Within HSE06, the S_Si defect in elemental silicon (charge state +1, total spin 1/2, approximate point group Td (-43m)) is found to have a net spin on all the S atoms of 0.04 electrons and a net spin on all the Si atoms of 0.96 electrons.